At the r²SCAN + spin-orbit coupling level, trigonal BiCaRbBr6 [P312] shows a valence spin splitting of 34 meV and a conduction spin splitting of 260 meV.
At the r²SCAN + spin-orbit coupling level, orthorhombic Ir2VYSb2 [Pmn21] shows a valence spin splitting of 5 meV, a valence spin splitting coefficient α of 0.10 eV Å and a conduction spin splitting of 5 meV.
At the r²SCAN + spin-orbit coupling level, orthorhombic ZnCaBaO3 [Cmcm] shows a valence spin splitting of 0.00 meV, a valence spin splitting coefficient α of 0.00 eV Å, a conduction spin splitting of 0.00 meV and a conduction spin splitting coefficient α of 0.00 eV Å.
According to r²SCAN + spin-orbit coupling, tetragonal PaK3F8 [I4/mmm] has a valence spin splitting of 0.00 meV, a valence spin splitting coefficient α of 0.00 eV Å, a conduction spin splitting of 0.00 meV and a conduction spin splitting coefficient α of 0.00 eV Å.
According to r²SCAN + spin-orbit coupling, monoclinic TlCsAs [C2/m] has a valence spin splitting of 0.00 meV, a valence spin splitting coefficient α of 0.00 eV Å, a conduction spin splitting of 0.00 meV and a conduction spin splitting coefficient α of 0.00 eV Å.
According to r²SCAN + spin-orbit coupling, triclinic C12H20 [P-1] has a valence spin splitting of 0.00 meV, a valence spin splitting coefficient α of 0.00 eV Å, a conduction spin splitting of 0.00 meV and a conduction spin splitting coefficient α of 0.00 eV Å.
At the r²SCAN + spin-orbit coupling level, Cs5HI4 [I4] shows a valence spin splitting of 0.00 meV and a conduction spin splitting of 0.00 meV.
According to r²SCAN + spin-orbit coupling, monoclinic W2ScLiO8 [C2/c] has a valence spin splitting of 0.00 meV, a valence spin splitting coefficient α of 0.00 eV Å, a conduction spin splitting of 0.00 meV and a conduction spin splitting coefficient α of 0.00 eV Å.
According to r²SCAN + spin-orbit coupling, rhombohedral TlNaB2Cl8 [R-3] has a valence spin splitting of 0.00 meV, a valence spin splitting coefficient α of 0.00 eV Å, a conduction spin splitting of 0.00 meV and a conduction spin splitting coefficient α of 0.00 eV Å.
According to r²SCAN + spin-orbit coupling, triclinic C24H44N2O4 [P-1] has a valence spin splitting of 0.00 meV, a valence spin splitting coefficient α of 0.00 eV Å, a conduction spin splitting of 0.00 meV and a conduction spin splitting coefficient α of 0.00 eV Å.
According to r²SCAN + spin-orbit coupling, rhombohedral NiO2 [R-3m] has a valence spin splitting of 0.00 meV, a valence spin splitting coefficient α of 0.00 eV Å, a conduction spin splitting of 0.00 meV and a conduction spin splitting coefficient α of 0.00 eV Å.
According to r²SCAN + spin-orbit coupling, monoclinic AcYTl2S4 [P2/m] has a valence spin splitting of 0.00 meV, a valence spin splitting coefficient α of 0.00 eV Å, a conduction spin splitting of 0.00 meV and a conduction spin splitting coefficient α of 0.00 eV Å.
At the r²SCAN + spin-orbit coupling level, rhombohedral Rb3B12H12Br [R-3m] shows a valence spin splitting of 0.00 meV, a valence spin splitting coefficient α of 0.00 eV Å, a conduction spin splitting of 0.00 meV and a conduction spin splitting coefficient α of 0.00 eV Å.
At the r²SCAN + spin-orbit coupling level, cubic SnRb4S4 [P-43n] shows a valence spin splitting of 0.00 meV and a conduction spin splitting of 0.00 meV.
At the r²SCAN + spin-orbit coupling level, leucophane (BeCaNaSi2O6F) shows a valence spin splitting of 1 meV and a conduction spin splitting of 0.00 meV.
According to r²SCAN + spin-orbit coupling, monoclinic ScN3O9 [P21/c] has a valence spin splitting of 0.00 meV, a valence spin splitting coefficient α of 0.00 eV Å, a conduction spin splitting of 0.00 meV and a conduction spin splitting coefficient α of 0.00 eV Å.